Simulation summary

| Formula | Space group | Case | Theory | Calculated band gap [eV] | measured |
|---|---|---|---|---|---|
| R-Nb2O5 | C2/m | - | PBE0@PBE | 4.8 | Nb2O5 (phase not stated): band gap 3.4 eV (n-type) |
| cubic diamond (carbon) | - | +3.6% biaxial strain in the (001) plane, other dimensions held | PBEsol0 | 4.9 | unstrained C (diamond, Fd-3m): band gap 5.5 eV (298 K) |